Calculated properties

Co2Cu(11-20) surface (space group P-3m1), t_film = 4.9 Å
functional: GGA-PBEsol
electronic DOS in a window of about ±0.2 eV centered on the Fermi energy: 0.941 states/eV per atom
spin polarisation of the electronic states near the Fermi level: -62.55 %
largest local spin magnetic moment μ_spin: 1.805 Bohr magnetons

HfSeTe (space group P3m1), freestanding sheet, 2 monolayers
functional: GGA-PBE
electronic DOS in a window of about ±0.2 eV centered on the Fermi energy: 0.219 states/eV per atom

AuIn2 (space group Fm-3m)
functional: GGA-PBE
electronic DOS in a window of about ±0.2 eV centered on the Fermi energy: 0.334 states/eV per atom
average Fermi velocity: 12.15 10⁵ m/s

PtNi2(10-11) surface (space group P-3m1), t_film = 4.3 Å
functional: GGA-PBE
electronic DOS in a window of about ±0.2 eV centered on the Fermi energy: 1.717 states/eV per atom
spin polarisation of the electronic states near the Fermi level: -65.53 %
largest local spin magnetic moment μ_spin: 0.857 Bohr magnetons